Formula; Case; Method; Remark; Result
α-cristobalite SiO2(101) slab with single (Q3) silanols at a coverage of 4.9 nm⁻²; "Zr atom (in C7H12NZr; bonded to H, N and 5 C, and to O of the surface) of the adsorbed product of the step O-Zr(C5H5)(NMe2)2* → O-ZrH(C5H5)(NMe2)* + MeN=CH2 (earlier: ZrCp(NMe2)3 binds at O-H and loses NMe2 as HNMe2), θ = 0.61 nm⁻²"; r²SCAN+rVV10; the product may have lower forms; "bond length Zr-H 1.92 Å; bond length Zr-N 2.02 Å; shortest bond length Zr-C 2.49 Å; longest bond length Zr-C 2.53 Å; bond length Zr-O (to the surface) 1.98 Å; height above the adsorbate-free surface's top heavy atom 1.5 Å"
CH3CHCH* → CH3CCH* + H* on the Al-terminated Al3Ta(110) surface; -; RPBE//rev-vdW-DF2; not checked against measurements; reaction energy (each species adsorbed separately) 0.85 eV